Calculated properties

[r²SCAN+rVV10] Co5SbTe2 [I4/mmm]: elastic constant C33 = 53.43 GPa, elastic constant C44 = 20.86 GPa, isotropic Poisson ratio (VRH) = 0.216
[M06-SX] CdLa2VO6 [R-3, no. 148]: largest on-site spin moment = 0.979 Bohr magnetons